Computed values

HSE06 on r2SCAN+rVV10 geometries gives a free-standing HfO₂ slab (parent phase: monoclinic P21/c, orientation: (001), cation layers: 6) (exchange of one O for 2 Cl on both faces, 1 per face per 26 Å² cell) (remark: not checked against measurements; the k-mesh can miss a band edge) an IP (average of both sides) of 8.99 eV, an EA (average of both surfaces) of 3.46 eV and a theoretical VBM–CBM gap (counting any surface states) of 5.53 eV. r2SCAN+rVV10 predicts that a free-standing (110) slab of tetragonal (P42/nmc) ZrO₂ with 6 cation layers (hkl in the 3.6 × 3.6 × 5.2 Å cell setting, 4 H₂O/26 Å² adsorbed on each face) (remark: not checked against measurements; some molecules are loosely bound and turn easily; sensitive to the arrangement of H; the k-mesh can miss a band edge) has an IP (average of both sides) of 6.55 eV, an EA (average of both surfaces) of 1.94 eV and a theoretical VBM–CBM gap (counting any surface states) of 4.61 eV. one-shot HSE06 on r2SCAN+rVV10 orbitals and geometries gives a free-standing (101) film of 6 cation layers cut from polar orthorhombic (Pca21) Hf0.5Zr0.5O2 (polar axis c, Hf and Zr in alternate planes, bare) (remark: not checked against measurements; the k-mesh can miss a band edge) an ionization energy (IE) of the surface toward which the polarization points of 6.74 eV, an ionisation energy at the polarisation's negative face of 7.65 eV, an electron affinity (EA) on the face with positive polarisation charge of 1.83 eV, an Eea (negatively polarised face) of 2.73 eV and a theoretical VBM–CBM gap (counting any surface states) of 4.91 eV.